DFT results

NaBeP (space group P4/nmm) / DFT (r2SCAN) / high-frequency dielectric constant ε∞ (r2SCAN) 6.65
monoclinic NdSBr (space group P21/c) / DFT (r2SCAN) / formation energy -2.33 eV atom⁻¹
YNi3Be2 (space group P6/mmm) / DFT (r2SCAN) / density ρ 6.44 g/cm3 / energy relative to competing phases -19 meV per atom / cohesive energy per atom 4.73 eV atom⁻¹ / density of states at the Fermi level 0.44 per eV per atom
tetragonal CsAuF4 (space group I4/mcm) / DFT (r2SCAN) / atomic volume 21.6 Å3/atom
tetragonal MoO(PO4) (space group P4/n) / r2SCAN+U (remark: the magnetic order is undecided) / largest atomic magnetic moment 0.43 μB / saturation magnetization 0.14 T / E(lowest non-FM order) − E(FM) 0.0 meV per magnetic atom
monoclinic Cs6Fe4O9 (space group C2) / DFT (r2SCAN) / atomic volume 20.8 Å3/atom
Rb2Co4O7 (space group C2) / r2SCAN+U / net magnetic moment μ 0.00 Bohr magnetons per atom
hexagonal WRe6B3 (space group P63mc) / DFT (r2SCAN) / atomic volume 12.0 Å3/atom
trigonal MnZr2Cl6 (space group P3m1) / r2SCAN+U / formation energy -1.82 eV atom⁻¹
monoclinic LiLaAs2 (space group P21/m) / DFT (r2SCAN) / atomic volume 22.2 Å3/atom
trigonal HfZrCuP2 (space group P-3m1) / DFT (r2SCAN) / bulk modulus B 153 GPa
tetragonal MnSe (space group P4/nmm) / r2SCAN+rVV10 / calculated E_gap 1.60 eV; vs lab value: MnSe (NaCl type, Fm-3m): band gap = 2.5 eV
orthorhombic Li2AuSCl (space group Pnma) / DFT (r2SCAN) / density ρ 4.07 g/cm3 / energy relative to competing phases 65 meV per atom / cohesive energy per atom 3.43 eV atom⁻¹
Ca2FePt7P3 (space group I-4m2) / DFT (r2SCAN) / density ρ 12.23 g/cm3 / energy relative to competing phases -4 meV per atom / cohesive energy per atom 5.40 eV atom⁻¹ / density of states at the Fermi level 0.38 per eV per atom
Lu2MnSe4 spinel / DFT (r2SCAN) / density ρ 6.45 g/cm3 / energy relative to competing phases 1 meV per atom / cohesive energy per atom 4.91 eV atom⁻¹
cubic K2BrCl (space group Fd-3m) / HSEsol / formation energy -1.99 eV atom⁻¹